We ran RPBE on a Ga DB (As_2O back-bonded) near Al2O3/GaAs(001) with Ga termination (0.8 Å into the GaAs from interface 1, the upper cation-terminated (001) face of GaAs against Al2O3, total charge 0, reaction: among the atoms of Ga-H + H′2, a step that breaks Al-H and H-H and forms Ga-H and H-H) (remark: one path at one site in one model; a more direct path may be much lower; a doubtful saddle; no saddle lies above both ends; not checked against measurements) and found that its transition state (TS) energy with the non-interacting neutral passivated defect and H2 gas molecule as the reference is 2.00 eV.